Calculated properties

Calculations on Bi2SeSCl2 (Pmc21, #26) with r²SCAN+D3(BJ) yield a m_e* of 0.59 m_e.
With HISS, we obtain for RuCo2Ni2 (C2/m, #12) a magnetic moment per atom of 1.5 μB/atom.
Calculations on the (0 0 1) face of α-sodium metavanadate (11.1 Å thick layer) with HSE06 yield a surface formation energy of 0.5 J m⁻².
Calculations on the (1 0 0) face of Sr2IrO3 (Immm, #71) (5.5 Å thick layer) with vdW-DF-cx yield a vacuum work function of 2.3 eV.